DFT results

According to r2SCAN+rVV10, a titanium-on-calcium substitution (17-fold site) in tetragonal CaSi3 [I4/mmm] (site fraction 1/16) has a substitutional energy of 1.61 eV.

At the DFT-PBEsol level, Pt substituting for Ag in AgHg2AlTe4 [I-42m] (1 in 4) (remark: doubtful) shows a substitutional energy of 0.86 eV.

According to MS2, an oxygen-on-boron substitution in AlB2-type TaB2 (site fraction 1/16) (remark: doubtful: it includes the strain energy of another functional's geometry) has a substitutional energy of 0.85 eV.

At the DFT-PBEsol level, Cd substituting for In (next to 3 As and 1 Sb) in In2Al6AsSb7 [P3m1] (1 in 6) shows a substitutional energy of 0.51 eV.

At the DFT (r2SCAN) level, Ba substituting for Cs in CsCl2 [I4/mmm] (1 in 10) (remark: doubtful: the cell's symmetry or starting geometry may have kept it from a lower structure) shows a substitutional energy of -2.85 eV.

According to WC, Ca substituting for Ba (site 1 of 2) in Ba3ScRu2O9 [P-3m1] (1 in 6) (remark: doubtful: it includes the strain energy of another functional's geometry) has a substitutional energy of 0.69 eV.

According to rVV10, a phosphorus-on-sulfur substitution (site 1 of 4) in monoclinic HfZrNb2S8 [C2/m] (site fraction 1/16) (remark: doubtful) has a substitutional energy of 1.47 eV.

At the DFT-PBEsol level, a tin-on-bismuth substitution in monoclinic Sc4BiS2 [P2_1/m] (site fraction 1/4) shows a substitutional energy of 0.01 eV.

At the PET-OMat-S (machine-learned potential) level, a rhenium-on-tantalum substitution in wolframite-type ScTaO4 [P2/c] (site fraction 1/4) shows a substitutional energy of 5.95 eV.

At the hybrid DFT (HSE06) level, a tin-on-bismuth substitution in trigonal Hf6VBi2 [P31m] (site fraction 1/6) shows a substitutional energy of -0.47 eV.

At the DFT (r2SCAN) level, a silicon-on-bismuth substitution in cubic Ti3Bi [Pm-3n] (site fraction 1/8) shows a substitutional energy of -1.42 eV.

According to SevenNet-l3i5 (machine-learned potential), a germanium-on-sulfur substitution (site 3 of 3) in enargite-type Cu3SbS4 (site fraction 1/16) has a substitutional energy of 0.82 eV.

According to SCAN+rVV10, Br substituting for Te in tetradymite-type Bi2Te2Se [R-3m] (1 in 14) (remark: doubtful: it includes the strain energy of another functional's geometry) has a substitutional energy of -0.35 eV.

At the PET-OMat-S (machine-learned potential) level, a selenium-on-zinc substitution in stannite-type Cu2ZnSiTe4 (site fraction 1/4) shows a substitutional energy of 1.92 eV.

At the hybrid DFT (HSE06) level, a nickel-on-silicon substitution in tetragonal Ba3SiO5 [I4/mcm] (site fraction 1/4) shows a substitutional energy of 8.43 eV.

According to DFT (r2SCAN), a cobalt-on-copper substitution (5-fold site) in tetragonal La2PdCu3Zn4 [P-4m2] (site fraction 1/12) has a substitutional energy of 0.61 eV.